amorphous oxide with a metal composition of In:Ga:Zn = 5:1:3, O atom (bonded to 1 In and 3 Zn at 1.96 to 2.20 Å), defect-free, melt-quenched sample 4 | r2SCAN with semicore states (remark: such values missed their lab check; a learned potential made the glass; the sign means little, as η is near 1) | nuclear quadrupole coupling constant C_Q of ¹⁷O: -2.16 MHz
a-InGaZnO₄ (cooling rate 270 K/ps), O atom (bonded to 1 Ga and 3 Zn; 2.56 Å from the defect) at an O vacancy (charge +2; the missing O was bonded to 1 In, 1 Ga and 1 Zn; nearest metals Zn at 1.7 Å, In at 2.1 Å, Ga at 2.9 Å, Zn at 3.2 Å and Zn at 3.5 Å) | LAK on r2SCAN geometries (remark: such values missed their lab check; a learned potential made the glass; includes a lasting rearrangement of the glass) | nuclear quadrupole coupling constant C_Q of ¹⁷O: 1.23 MHz
amorphous oxide with a metal composition of In:Ga:Zn = 4:2:3, O atom (bonded to 2 In and 1 Ga; 4.00 Å from the defect) at interstitial H (charge -1; as H on metal; nearest metals Zn at 1.8 Å, In at 1.9 Å, Zn at 3.0 Å, Zn at 3.1 Å and In at 3.2 Å) | r²SCAN (remark: such values missed their lab check; a learned potential made the glass; usually not the lowest form at this charge) | nuclear quadrupole coupling constant C_Q of ¹⁷O: 3.65 MHz | η (EFG): 0.28
amorphous oxide with a metal composition of In:Ga:Zn = 2:3:1, O atom (of a hydroxyl; neighbours In at 2.15 Å (which has 6 O), In at 2.24 Å (6 O), In at 2.39 Å (5 O); H at 0.981 Å; 0.98 Å from the defect) at interstitial H (charge +1; as a hydroxyl; nearest metals Ga at 2.6 Å, In at 2.6 Å, Ga at 2.7 Å, In at 2.8 Å and In at 3.0 Å) | LAK on r2SCAN geometries (remark: such values missed their lab check; a learned potential made the glass) | nuclear quadrupole coupling constant C_Q of ¹⁷O: -5.64 MHz | η (EFG): 0.04
amorphous oxide with a metal composition of In:Ga:Zn = 3:1:2, O atom (bonded to 3 In and 1 Zn at 1.98 to 2.17 Å), defect-free, melt-quenched sample 6 | LAK on r2SCAN geometries (remark: such values missed their lab check; a learned potential made the glass) | nuclear quadrupole coupling constant C_Q of ¹⁷O: 1.01 MHz
amorphous oxide with a metal composition of In:Ga:Zn = 2:1:3, O atom (of a hydroxyl; neighbours Zn at 1.98 Å (which has 4 O), Zn at 2.00 Å (4 O), Zn at 2.09 Å (4 O); H at 1.022 Å; 1.02 Å from the defect) at interstitial H (charge +1; as a hydroxyl; nearest metals Zn at 2.3 Å, Zn at 2.3 Å, Zn at 2.7 Å, Zn at 2.7 Å and Ga at 2.8 Å) | HSE06 on r2SCAN geometries (remark: such values missed their lab check; a learned potential made the glass) | nuclear quadrupole coupling constant C_Q of ¹⁷O: -2.97 MHz | η (EFG): 0.87
amorphous oxide with a metal composition of In:Ga:Zn = 2:1:1, O atom (bonded to 1 In and 3 Zn; 3.19 Å from the defect) at an O vacancy (charge +2; the missing O was bonded to 1 In, 1 Ga and 2 Zn; nearest metals Zn at 1.9 Å, Ga at 2.0 Å, In at 2.0 Å, Zn at 2.7 Å and Zn at 3.7 Å) | HSE06 on r2SCAN geometries (remark: such values missed their lab check; a learned potential made the glass; includes a lasting rearrangement of the glass) | nuclear quadrupole coupling constant C_Q of ¹⁷O: 1.48 MHz
amorphous oxide with a metal composition of In:Ga:Zn = 1:1:4, O atom (bonded to 1 In and 3 Zn; 3.96 Å from the defect) at interstitial H (charge -1; as a hydroxyl; nearest metals Zn at 2.5 Å, In at 2.5 Å, Zn at 2.6 Å, Zn at 2.6 Å and In at 2.7 Å) | r²SCAN (remark: such values missed their lab check; a learned potential made the glass; it may ionize in a larger cell; metals trap two of the electrons, and in HSE06 such forms are almost never as stable as charge +1; includes a lasting rearrangement of the glass) | nuclear quadrupole coupling constant C_Q of ¹⁷O: 2.47 MHz | η (EFG): 0.70
amorphous indium zinc oxide with an atomic In:Zn ratio of 2:1, O atom (bonded to 4 In at 2.04 to 2.42 Å), defect-free, melt-quenched sample 2 | r2SCAN with semicore states (remark: such values missed their lab check; a learned potential made the glass) | nuclear quadrupole coupling constant C_Q of ¹⁷O: -2.01 MHz
amorphous Ga₂O₃, O atom (bonded to 3 Ga at 1.80 to 2.02 Å), defect-free, melt-quenched sample 1 | LAK on r2SCAN geometries (remark: such values missed their lab check; a learned potential made the glass; the sign means little, as η is near 1) | nuclear quadrupole coupling constant C_Q of ¹⁷O: 4.93 MHz
amorphous oxide with a metal composition of In:Ga:Zn = 2:2:1, O atom (of a hydroxyl; neighbours Zn at 2.08 Å (which has 4 O), Zn at 2.08 Å (5 O), In at 2.18 Å (5 O); H at 0.988 Å; 0.99 Å from the defect) at interstitial H (charge +1; as a hydroxyl; nearest metals Zn at 2.5 Å, Zn at 2.6 Å, Ga at 2.7 Å, In at 2.7 Å and In at 2.9 Å) | LAK on r2SCAN geometries (remark: such values missed their lab check; a learned potential made the glass) | nuclear quadrupole coupling constant C_Q of ¹⁷O: -5.31 MHz | η (EFG): 0.69
amorphous indium gallium oxide with an atomic In:Ga ratio of 1:5, O atom (bonded to 3 Ga at 1.85 to 1.91 Å), defect-free, melt-quenched sample 1 | HSE06 on r2SCAN geometries (remark: such values missed their lab check; a learned potential made the glass) | nuclear quadrupole coupling constant C_Q of ¹⁷O: 5.74 MHz
amorphous Ga-Zn oxide (Ga:Zn = 1:5), O atom (bonded to 1 Ga and 2 Zn; 3.42 Å from the defect) at an O vacancy (charge +2; the missing O was bonded to 4 Zn; nearest metals Zn at 2.4 Å, Zn at 2.5 Å, Zn at 2.5 Å, Zn at 2.7 Å and Zn at 3.6 Å) | LAK on r2SCAN geometries (remark: such values missed their lab check; a learned potential made the glass) | nuclear quadrupole coupling constant C_Q of ¹⁷O: 4.48 MHz
amorphous indium zinc oxide with an atomic In:Zn ratio of 1:3, O atom (bonded to 2 In and 2 Zn; 3.65 Å from the defect) at an O vacancy holding one H (charge -1; as H on metal; the missing O was bonded to 4 Zn; nearest metals Zn at 1.3 Å, Zn at 1.7 Å, Zn at 1.7 Å, Zn at 2.8 Å and In at 3.3 Å) | r²SCAN (remark: such values missed their lab check; a learned potential made the glass; it may ionize in a larger cell; metals trap two of the electrons, and in HSE06 such forms are almost never as stable as charge +1; includes a lasting rearrangement of the glass) | nuclear quadrupole coupling constant C_Q of ¹⁷O: -1.68 MHz | η (EFG): 0.42